DFT results

crystal & space group & case & theory & result \\
\hline
Cu & Fm-3m & B-S pair (interstitial B and S on Cu's site), 108-site supercell, 1.83 Å apart, sharing no host neighbours, B beside 4 Cu & r2SCAN & change in total relaxation volume on association of the two defects -1.0 Å^3; greatest distance moved by a host atom 0.16 angstrom; Bader charge on B 0.27 e; closest B-Cu contact 2.03 angstrom; Bader charge on S -1.02 e; closest S-Cu contact 2.23 angstrom \\
tantalum(IV) carbide (TaC) & Fm-3m & interstitial Mn atom & optB86b-vdW on r2SCAN geometries & Mn magnetic moment 0.68 Bohr magnetons \\